First-principles data

According to PBEsol+SOC, LiUN2 (001) [I41/amd, tetragonal] (d_slab = 16.5 Å) (remark: doubtful) has a magnetic moment of 0.14 μB per atom.

At the HSEsol level, a (100) film of Pt4Ni5 (about 8 Å thick ({110} on the underlying cubic axes)) (remark: doubtful: the cells may be in different spin or electronic states, so their differences needn't come from the stated change) shows a magnetic moment of 0.75 μB per atom.

At the PBEsol+SOC level, B2 USb (110) (d_slab = 7.8 Å) shows a magnetic moment of 1.33 μB per atom.

According to HSE06, Ti5NiGa4 (110) [P4/mmm, tetragonal] (d_slab = 3.9 Å) has a magnetic moment of 0.56 μB per atom.

According to HSE06, CrIr5 [Cmmm, orthorhombic] has a magnetic moment of 0.16 μB per atom.

According to HSE06, the (100) surface of RhNiCu2 [I-4m2] (5.5 Å film) has a magnetic moment of 0.49 μB per atom.

At the PBEsol level, Fe4Al3 [I4/mmm] shows a magnetic moment of 1.07 μB per atom.

According to PBEsol, the (110) surface of VCrFeSi [F-43m] (4.0 Å film) (remark: doubtful) has a magnetic moment of 0.60 μB per atom.